Calculated properties

Within optB88-vdW, VW₂ in I4/mmm (+4.5% shear strain between [001] and [110]) is found to have a wavenumber of the lowest-lying optical phonon at the Brillouin zone centre (negative if imaginary) of 157.4 1/cm.
CuTi2P3 in P-4m2 was studied in PBEsol, where its density of states N(E) averaged over approximately EF ± 0.4 eV equals 0.510 states/eV per atom and its highest zone-center phonon frequency of the computed cell equals 386.7 1/cm.
Within HSE06, HfTi₂ZrO₈ in Imm2 is found to have a cell volume per atom of 11 Å³ per atom.
Within DD-PBE0, H₅NCl₂ in Imm2 is found to have a calculated band gap of 9.0 eV.
Ba₄AgAu₃As₂P₂ in Imm2 was studied in r²SCAN, where its E_form equals -1.0 eV/atom.
Within r²SCAN, Hf₂ScCu₃Al₆ in C2/m is found to have a mean interatomic distance between hafnium and its 12 nearest neighbouring atoms of 2.824 Å and a mean interatomic distance between scandium and its 12 nearest neighbouring atoms of 2.825 Å.
KLu₂TaO₆ in C2/m was studied in HSE06 (remark: doubtful), where its harmonic mean of the directional hole effective masses equals 1.947 m_e.
Within BLYP, CaIn2SnO6 in R3 (remark: doubtful: it includes the strain energy of another functional's geometry) is found to have an E_form of -1.8 eV/atom.